DFT results

PBEsol on r2SCAN geometries gives platinum impurity atoms dissolved in hexagonal niobium disilicide (NbSi2) (P6222) (chemical-potential range limited by precipitation of the pure elements or by vacancies forming spontaneously, without other compounds as competing phases) (remark: the same calculation in r2SCAN missed its lab check) an equilibrium activation energy Q for diffusion via Si vacancies in the Nb-rich limit, measured from its lowest-energy site of 2.38 eV and a Si-rich equilibrium activation enthalpy of diffusion via V_Si, with its most stable site as the zero of energy of 4.65 eV.